Computed values

compound & space group & method & calculated E_g [eV] \\
\hline
AlSc₃Ru₂ & P4/mmm & HSE & 0.00 \\